Computed values

DFT (r2SCAN) predicts that Ba3CoNb2O9 in P-3m1 has a calculated energy band gap of 1.18 eV. hybrid DFT (HSE06) gives BaGe2O5 in Cmce a calculated energy band gap of 3.91 eV. GW (G0W0 from r2SCAN) predicts that Ag₂HgSiTe₄ in I-42m (start: r²SCAN) has a calculated energy band gap of 0.79 eV. DFT (r2SCAN) gives Zr₂₄W₇N₄₈Se in Cm a calculated energy band gap of 1.98 eV. hybrid DFT (HSE06) predicts that LaNdSe₃ in Pnma (remark: 4f levels left out) has a calculated energy band gap of 1.20 eV. an optimally tuned hybrid with spin-orbit coupling gives chalcopyrite cadmium germanium diphosphide a calculated energy band gap of 1.58 eV. When CdGeP2 (I-42d) is measured, the band gap is 1.72 eV (chalcopyrite, 298 K, direct). QSGW gives FeSi-type osmium monosilicide a calculated energy band gap of 0.78 eV. Experiment gives it a band gap of 0.34 eV (cubic FeSi type, 300 K). DFT (r2SCAN) predicts that CrB-type YSi in Cmcm has a calculated energy band gap of 0.00 eV. When it is measured, the band gap is 0 eV (metallic, no gap). an optimally tuned hybrid with spin-orbit coupling predicts that Zn₃BeO₄ in I-42m has a calculated energy band gap of 4.28 eV. hybrid DFT (HSE06) gives BaCuBr₃ in Pnma a calculated energy band gap of 3.50 eV. DFT (r2SCAN) predicts that K2Nb3Se6 in Amm2 has a calculated energy band gap of 0.00 eV. hybrid DFT (HSE06) predicts that BiSb in R3m (remark: without spin-orbit coupling) has a calculated energy band gap of 0.05 eV.